We ran HSE on a C atom (bonded to 1 N at 1.30 Å and 2 C at 1.52 Å; bonded to the added N; 0.7 Å into the 4H-SiC from the interface at the Si face (0001) of 4H-SiC) at a regular C-C bond with added NH (charge +1; spin moment 1 μB; 0.1 Å into the 4H-SiC from the interface at the Si face (0001) of 4H-SiC) in a stack of SiO2 on the polar faces of 4H-SiC (model 4) (remark: one small model of the interface; a bond of the stack has broken; the named bond stays whole, and another breaks) and found that its intrinsic-atomic-orbital (IAO) charge of C (ground state) is 0.28 e.